{"formula": "strontium magnesium phosphide SrMg₅P₄", "sg": "P-3m1", "xc": "hybrid DFT (HSE06)", "a [angstrom]": 4.219, "unit-cell parameter c [angstrom]": 13.76, "density ρ [g/cm^3]": 2.607, "average nearest-neighbor distance ⟨d_NN⟩ [angstrom]": 2.642, "smallest interatomic separation [angstrom]": 2.553}